{"compound": "Ti5Si3", "space_group": "P63/mcm", "system": "Ti vacancy, site of multiplicity 6 and symmetry m2m", "method": "RPBE + dilute-defect thermodynamics", "remark": "the same calculation in r2SCAN missed its lab check on diffusion in compounds", "apparent defect formation energy at 300 °C, stoichiometric composition [eV]": 3.24, "E_f^eff (300 °C, 0.2 at.% excess Si) [eV]": 2.36, "E_f^eff (300 °C, 0.2 at.% excess Ti) [eV]": 3.79}
{"compound": "amorphous Si3N4 surface with 4.3 NH2 nm⁻² and 4.3 NH nm⁻²", "system": "reaction N-H* + MoO2Br2 → N-MoO2Br* + HBr at a full inhibitor layer of acetylacetone (enol) (bound by Hacac + NH2* → C5H7O2* + NH3; 3.4 per nm²), less one molecule per cell,, 1.16 nm² cell, gas at 10 Pa", "method": "transition-state theory on optB88-vdW//r2SCAN+rVV10", "remark": "not checked against measurements; from a constrained structure, not a true saddle; its edge-sharing tetrahedra may be unusually reactive; one patch of a glass that a learned potential made; the products lie above the transition state; the slab has a lower form; with estimated vibrations", "base-10 logarithm of the per-site net rate in s⁻¹ at 250 °C, assuming no competing reactions": -2.2, "base-10 logarithm of the per-site net rate in s⁻¹ at 400 °C, assuming no competing reactions": -1.5, "base-10 logarithm of the per-site net rate in s⁻¹ at 550 °C, assuming no competing reactions": -1.2}
{"compound": "ZrCp(NMe2)3 adsorbed on Mo(110), with half a layer of O in threefold hollows (2×1)", "system": "coverage 0.89 per nm², intact", "method": "r2SCAN+rVV10", "remark": "not checked against measurements; at best metastable, as a reacted form is lower in r2SCAN+rVV10", "ΔE_ads (negative means binding) [eV]": -2.23}
{"compound": "Ru(Me-amd)2(CO)2 adsorbed on Ru(10-11)", "system": "Me-amd: N,N'-dimethylacetamidinate", "method": "detailed balance with unit sticking on rev-vdW-DF2", "remark": "this method missed its lab check on binding energies; some starts fell apart, so it may be short-lived", "log10 of the thermal desorption rate constant k_des in s⁻¹ at 200 °C": -32.4, "log10 of the thermal desorption rate constant k_des in s⁻¹ at 300 °C": -22.3, "log10 of the thermal desorption rate constant k_des in s⁻¹ at 400 °C": -15.3}
{"compound": "one Pt atom on a perfect, vacancy-free 1H-MoTe2 ML sheet (freestanding)", "method": "HSE06+rVV10 on r2SCAN+rVV10 geometries", "remark": "the same calculation in r2SCAN+rVV10 missed its lab check", "E_b at the lowest-energy site, relative to the free atom (positive = bound) [eV]": 4.39, "energy at the penetration transition state, referenced to the free atom [eV]": -2.52}
{"compound": "rutile germanium dioxide", "space_group": "P4_2/mnm, No. 136", "system": "Y_Ge, in its lowest form at each charge", "method": "HSEsol", "remark": "not checked against measurements", "ΔV_rel (q = -1, E_F = E_V) [Å3]": 16.0, "defect relaxation volume in charge state -1 at E_F = E_CBM [Å3]": 7.7, "rate of change of the formation energy with equibiaxial tensile strain in (001), charge -1, Fermi level at the top of the valence band [meV/%]": -280, "first derivative of the defect formation energy with respect to tensile strain, [100] uniaxial stress, q = -1, Fermi level pinned at the top of the valence band [meV/%]": -73}
{"compound": "otherwise Cl-passivated Si(001)-(2 × 1) surface", "system": "reaction SiCl4(g) → SiCl3* + Cl* (dissociative adsorption) at the two atoms of one dimer (bare Si and bare Si), 2.36 nm² cell", "method": "HSE06-D3(BJ)//r2SCAN+rVV10", "remark": "its k-points omit Γ, so the gap may be too wide", "theoretical electronic gap of the thin slab model with its surface states prior to the reaction step [eV]": 1.56, "vacuum-aligned highest occupied eigenvalue of the initial slab [eV]": -6.31, "E_LUMO of the slab vs. vacuum (before the step) [eV]": -4.75, "theoretical thin-slab E_g at the TS including surface states [eV]": 2.04, "theoretical band gap E_g of the thin slab with its surface states in the product-adsorbed configuration [eV]": 2.28}
{"compound": "Re on pristine free-standing 1L h-BN (single atom)", "system": "where it lands, in a periodic sheet of 72 atoms", "method": "r2SCAN+rVV10", "HOMO energy referenced to vacuum at the atom-bearing face [eV]": -4.65, "E_LUMO − E_vac (atom side) [eV]": -2.80}
{"compound": "substitutional O at the Sc site 0.2 Å below the Al/Sc-terminated Al3Sc(111) surface", "system": "O relaxes off the site", "method": "rev-vdW-DF2", "remark": "metastable, as a structure with a displaced host atom lies lower", "signed vertical distance of O above the clean slab's top atoms [angstrom]": -0.27, "off-centre displacement of the oxygen atom [angstrom]": 1.87, "shortest O–Al distance [angstrom]": 1.81, "Bader effective charge of O [e]": -1.76, "maximum displacement of the host atoms [angstrom]": 0.37}
{"compound": "amorphous multicomponent oxide with In, Ga and Zn cations in a mole ratio of 4:1:1", "system": "O atom (bonded to 2 In and 1 Ga; 2.80 Å from the defect) at an O vacancy (charge +2; the missing O was bonded to 4 In; nearest metals In at 2.3 Å, In at 2.3 Å, In at 2.5 Å, In at 2.6 Å and Ga at 3.7 Å)", "method": "DFT (r2SCAN)", "remark": "such values missed their lab check; a learned potential made the glass", "¹⁷O quadrupole coupling constant (C_Q) [MHz]": 4.91, "electric-field-gradient (EFG) asymmetry η": 0.32}
{"compound": "silicon–hydrogen bond hydrolysis by liquid water for silicon modeled as a SiH(SiH3)2-H cluster", "system": "4 further explicit waters, in pure water, associative path", "method": "ωB97M-V/C-PCM//B3LYP-D4", "remark": "this method missed its lab check; in ωB97M-V/SMD it lies below a neighboring minimum, so is no barrier from that side", "ΔG(separated reactants → TS1) for Si-O formation with 2 H transfers at 25 °C [kJ mol⁻¹]": 125.1}
{"compound": "SiH3Cl* → SiH3* + Cl* on Si-terminated tetragonal MoSi2(112) with 16.9 preadsorbed Si atoms/nm²", "system": "1.24 nm² cell", "method": "harmonic transition-state theory on rev-vdW-DF2", "remark": "this method missed its lab check on clean surfaces' barriers; the surface itself rearranges; the layer rearranges into a lower form than its reference; the layer has a lower arrangement that the search missed; counts from the reactant's rearranged layer", "log10 of the forward rate constant in s⁻¹ at 200 °C": 5.2, "log10 of the forward rate constant in s⁻¹ at 300 °C": 6.3, "log10 of the forward rate constant in s⁻¹ at 400 °C": 7.2, "log10 of the reverse rate coefficient in s⁻¹ per surface site at 300 °C, for unit coverages of the reacting species": -5.4}
{"compound": "In substituting for one Ir atom at a depth of 1.8 Å in Ir(100)", "method": "BEEF-vdW on rescaled rev-vdW-DF2 geometries", "remark": "the same calculation in rev-vdW-DF2 missed its lab check on pure metals; the real surface reconstructs, unlike this one", "substitution energy E_sub with InH3 gas minus 3/2 H2 as the In reservoir and solid Ir as the Ir reservoir [eV]": -1.28, "segregation energy E_seg with respect to the same type of site at a depth of 3.8 Å (negative if this site is favoured) [eV]": 0.10}
{"compound": "organosilicate glass (SiCOH) with one methyl group to three Si (modelled as Si30C10O55H30)", "system": "one He atom, at one cell's bottleneck, centred 1.97 Å from the nearest atom of the undisturbed glass, closest contact He to H 2.14 Å", "method": "r2SCAN+rVV10", "remark": "not checked against measurements; the glass is a bond-switching model; what the saddle joins is unconfirmed; the top is approximate, as no saddle converged", "gas permeation barrier, taken as the maximum insertion energy along the easiest path through the glass with respect to the free gas [eV]": 0.11, "bottleneck energy of the easiest diffusion path through the glass, relative to the most stable site [eV]": 0.15, "ΔZPE (permeation barrier) [eV]": 0.03}
{"compound": "an O vacancy in amorphous InGaZnO4 of low density (5.53 g/cm³)", "system": "mean over sites", "method": "hybrid DFT (HSE06)", "remark": "a learned potential made the glass; not checked against measurements; the RPA puts such levels lower in energy; some of its traps are shallow in r2SCAN, and may ionise in a larger cell", "(2+/0) thermodynamic transition level below the conduction band edge [eV]": 0.09, "E_c − E(+2/0), both charge states taken after any downhill hop [eV]": -0.02, "E_c − E_t(+2/0), both charges kept at one site [eV]": 0.18}
{"compound": "tetragonal P42/nmc Hf0.5Zr0.5O2 with Zn substituting 3.12% of the cation sites and charge-compensating vacancies on 1.56% of the O sites", "system": "stress-free, one quasi-random Zr16Hf15ZnO63 cell", "method": "DFT (PBEsol)", "remark": "the same calculation in r2SCAN+rVV10 missed its lab check", "energy relative to the polar orthorhombic Pca2_1 phase [meV per formula unit]": 31.6}
{"compound": "fluorinated alpha-Al2O3(0001), 15.3 F/nm²", "system": "reaction Al* + 3 F* + HCl(g) → Al vacancy + AlF2Cl(g) + HF(g) at a top Al atom (originally bonded to 3 O and 3 F), 1.37 nm² cell", "method": "rev-vdW-DF2//r2SCAN+rVV10", "remark": "r2SCAN+rVV10 missed its lab check on which materials etch", "overall reaction energy per removed atom [eV]": 4.24}
{"compound": "amorphous multicomponent oxide with In, Ga and Zn cations in a mole ratio of 3:1:2", "system": "O atom (bonded to 2 In, 1 Ga and 1 Zn at 1.85 to 2.31 Å), defect-free, quenched sample 2", "method": "LAK on r2SCAN geometries", "remark": "such values missed their lab check; a learned potential made the glass", "¹⁷O quadrupole coupling constant (C_Q) [MHz]": 2.27}
{"compound": "the reaction Al(CH3CH(CH2)CH3)Cl* → AlCl* + CH3CH(CH2)CH3* on Al-terminated Al3Ti(110)", "method": "rev-vdW-DF2", "d_TS(Al-C), breaking bond [angstrom]": 2.56, "imaginary frequency of the transition state (magnitude, rigid slab) [cm⁻¹]": 42, "total net Bader charge of the adsorbed species in the TS geometry [e]": -0.87, "ΔZPE‡ (forward) [eV]": -0.01}
{"compound": "pristine TiN (100) facet", "system": "C atom (bonded to 3 H and N; one of 8 alike) of intact adsorbed Zr(NMe2)4, coverage 0.86 per nm²", "method": "RPBE ΔSCF on r2SCAN+rVV10 geometries", "remark": "not checked against measurements; the hole is probably overscreened in this small cell", "C 1s core-level shift with respect to C bound to 3 H and N in gaseous TDMAZ after adding the adsorbate-free surface's work function [eV]": -1.71}
{"compound": "N on O's site in amorphous In-Ga-Zn oxide (In:Ga:Zn = 3:2:1)", "system": "at an O site originally bonded to Ga at 1.82 Å, Zn at 1.88 Å, In at 2.14 Å", "method": "DD-PBE0", "remark": "a learned potential made the glass; not checked against measurements, and a related check on crystals missed; a single hole may be bound too weakly; one site in one model", "effective correlation energy U [eV]": -0.09}
{"compound": "a single Mo adatom on bare β-Mo2N(001)", "method": "transition-state theory on rev-vdW-DF2", "remark": "the same calculation in r2SCAN+rVV10 missed its lab check on barriers; the adatom is metastable, as it's lower once it enters or rearranges the surface", "adatom hop rate per path along the easy diffusion direction at 25 °C [s⁻¹]": 2.7, "adatom hop rate per path along the easy diffusion direction at 100 °C [s⁻¹]": 640, "adatom hop rate per path along the easy diffusion direction at 250 °C [s⁻¹]": 330000, "adatom hop rate per path along the easy diffusion direction at 400 °C [s⁻¹]": 1e+07}
{"compound": "BuNH2 adsorbed on bare monoclinic WO3(001)", "system": "coverage 0.92 per nm², intact", "method": "r2SCAN+rVV10", "ΔE_ads (negative means binding) [eV]": -1.88}
{"compound": "RhCp adsorbed on Rh(111) precovered with 7.9 CO per nm²", "system": "1.01 nm² cell", "method": "optB88-vdW//rev-vdW-DF2", "remark": "the same calculation in rev-vdW-DF2 missed its lab check on clean surfaces", "formation energy, ΔE_form, using solid Rh, CH4 gas and H2 gas as references [eV]": 4.70, "change in adsorbate binding energy from the clean surface (positive = weakened, negative = strengthened) [eV]": -0.33}